Compound, Space group, Functional, Mean hole mass in r2SCAN [mₑ], Density-of-states mass of the electrons [mₑ], Electron mass in the lightest direction [mₑ], Electron mass in the heaviest direction [mₑ], Electrons' distance to the next band at their edge [eV], Density-of-states mass of the holes [mₑ]
monoclinic CaS3SeSr, #5, "a calculation of effective masses (r2SCAN on HSE06+D3's structure, without spin-orbit coupling)", 0.48, 1.38, 0.21, 2.04, 0.83, 0.60